formula, symmetry, system, method, result
MgGaAlTe₄, "I4̄, No. 82", -, r2SCAN+rVV10, B0 32 GPa
Ti₅TaCo₄, "P4/mmm, No. 123", (105) surface plane, r²SCAN, vacuum work function 4.2 eV